According to r²SCAN+rVV10 on rev-vdW-DF2 geometries, an ordered monolayer of the phosphonic acid C6H7O3P (R-PO(OH)2 → RPO3* + H2, R = phenyl) on bare W(110) substrate (3.54 molecules per nm², 1 per cell) (remark: not checked against measurements) has a SAM formation energy per molecule vs the unfunctionalized surface and gas-phase precursor (negative if exothermic) of -3.82 eV and a substrate work function before coating of 5.02 eV.
According to optB88-vdW on rev-vdW-DF2 geometries, an ordered monolayer of the thiol C12H10S (R-SH → RS* + H*, R = biphenyl-4-yl, H* on a surface anion) on unmodified HfO2(001) in the monoclinic phase (2.53 molecules per nm², 2 per cell) (remark: not checked against measurements; includes a rearrangement of the surface) has a SAM formation energy per molecule vs the unfunctionalized surface and gas-phase precursor (negative if exothermic) of -2.49 eV.
According to optB88-vdW on rev-vdW-DF2 geometries, an ordered monolayer of the phosphonic acid C6H6F9O3P (R-PO(OH)2 → RPO3H* + H*, R = 1H,1H,2H,2H-perfluorohexyl, H* on a surface anion) on adsorbate-free Cu2O(111) (1.61 molecules per nm², 1 per cell) (remark: not checked against measurements; a non-stoichiometric surface may be more stable; protons moved, so the layer isn't quite the equation's product; includes a rearrangement of the surface) has a SAM formation energy per molecule vs the unfunctionalized surface and gas-phase precursor (negative if exothermic) of -3.03 eV.
At the BEEF-vdW on rev-vdW-DF2 geometries level, an ordered monolayer of the phosphonic acid C2H7O3P (R-PO(OH)2 → RPO3H* + ½ H2, R = ethyl) on bare Cu(100) (4.51 molecules per nm², 2 per cell) (remark: not checked against measurements) shows a SAM formation energy per molecule vs the unfunctionalized surface and gas-phase precursor (negative if exothermic) of -1.26 eV and a substrate work function before coating of 4.73 eV.
At the optB88-vdW on rev-vdW-DF2 geometries level, an ordered monolayer of the thiol C11H24OS (R-SH → RS* + ½ H2, R = 11-hydroxyundecyl) on bare Mo(110) (3.58 molecules per nm², 1 per cell) (remark: not checked against measurements) shows a SAM formation energy per molecule vs the unfunctionalized surface and gas-phase precursor (negative if exothermic) of -3.80 eV.
According to optB88-vdW on rev-vdW-DF2 geometries, an ordered monolayer of the carboxylic acid C5H10O2 (R-COOH → RCOO* + H*, R = butyl, H* on a surface anion) on unmodified WO3(001) in the monoclinic phase (1.84 molecules per nm², 1 per cell) (remark: not checked against measurements; protons moved, so the layer isn't quite the equation's product) has a SAM formation energy per molecule vs the unfunctionalized surface and gas-phase precursor (negative if exothermic) of -1.80 eV.
At the rev-vdW-DF2 level, an ordered monolayer of the phosphonic acid C8H19O3P (R-PO(OH)2 → RPO3H* + ½ H2, R = octyl) on bare Ag(111) (3.97 molecules per nm², 2 per cell) (remark: not checked against measurements) shows a SAM formation energy per molecule vs the unfunctionalized surface and gas-phase precursor (negative if exothermic) of -1.70 eV, an area-normalized reaction energy with respect to the uncoated substrate and the vapor (negative values favorable) of -6.8 eV/nm² and a substrate work function before coating of 4.80 eV.
According to optB88-vdW on rev-vdW-DF2 geometries, an ordered monolayer of the carboxylic acid C9H18O2 (R-COOH → RCOO* + H*, R = octyl, H* on a surface anion) on bare α-Al2O3(0001) (2.56 molecules per nm², 1 per cell) (remark: not checked against measurements) has a SAM formation energy per molecule vs the unfunctionalized surface and gas-phase precursor (negative if exothermic) of -3.16 eV.
According to r²SCAN+rVV10 on rev-vdW-DF2 geometries, an ordered monolayer of the phosphonic acid C4H11O3P (R-PO(OH)2 → RPO3H* + ½ H2, R = butyl) on bare Co(0001) (4.76 molecules per nm², 1 per cell) (remark: not checked against measurements) has a SAM formation energy per molecule vs the unfunctionalized surface and gas-phase precursor (negative if exothermic) of -2.15 eV and a substrate work function before coating of 5.11 eV.
At the r²SCAN+rVV10 on rev-vdW-DF2 geometries level, an ordered monolayer of the thiol C11H25NS (R-SH → RS* + ½ H2, R = 11-aminoundecyl) on bare Ru(0001) (5.29 molecules per nm², 1 per cell) (remark: not checked against measurements) shows a SAM formation energy per molecule vs the unfunctionalized surface and gas-phase precursor (negative if exothermic) of -3.23 eV and a substrate work function before coating of 5.16 eV.
At the BEEF-vdW on rev-vdW-DF2 geometries level, an ordered monolayer of the phosphonic acid C12H27O3P (R-PO(OH)2 → RPO3H* + H*, R = dodecyl, H* on a surface anion) on clean anatase TiO2(101) surface (3.45 molecules per nm², 2 per cell) (remark: not checked against measurements) shows a SAM formation energy per molecule vs the unfunctionalized surface and gas-phase precursor (negative if exothermic) of -2.39 eV.
At the r²SCAN+rVV10 on rev-vdW-DF2 geometries level, an ordered monolayer of the thiol C18H38S (R-SH → RS* + ½ H2, R = octadecyl) on bare Au(111) substrate (3.92 molecules per nm², 2 per cell) (remark: not checked against measurements; without the metal adatoms that real thiolates bind; without the herringbone reconstruction) shows a SAM formation energy per molecule vs the unfunctionalized surface and gas-phase precursor (negative if exothermic) of -2.15 eV.
According to r²SCAN+rVV10 on rev-vdW-DF2 geometries, an ordered monolayer of the phosphonic acid C6H7O3P (R-PO(OH)2 → RPO3H* + ½ H2, R = phenyl) on adsorbate-free TiN(100) (4.48 molecules per nm², 2 per cell) (remark: not checked against measurements) has a SAM formation energy per molecule vs the unfunctionalized surface and gas-phase precursor (negative if exothermic) of -3.63 eV and a substrate work function before coating of 2.79 eV.
At the r²SCAN+rVV10 on rev-vdW-DF2 geometries level, an ordered monolayer of the aminosilane C6H17NSi (O-H* + R-SiMe2(NMe2) → O-SiMe2R* + HNMe2, R = ethyl) on α-quartz SiO2(0001) with 9.7 geminal silanols per nm² (1.95 molecules per nm², 2 per cell) (remark: not checked against measurements) shows a SAM formation energy per molecule vs the unfunctionalized surface and gas-phase precursor (negative if exothermic) of -0.84 eV.
According to rev-vdW-DF2, an ordered monolayer of the thiol C4H10S (R-SH → RS* + ½ H2, R = butyl) on bare Ta(110) (3.72 molecules per nm², 2 per cell) (remark: not checked against measurements) has a SAM formation energy per molecule vs the unfunctionalized surface and gas-phase precursor (negative if exothermic) of -3.09 eV, an area-normalized reaction energy with respect to the uncoated substrate and the vapor (negative values favorable) of -11.5 eV/nm² and a substrate work function before coating of 5.00 eV.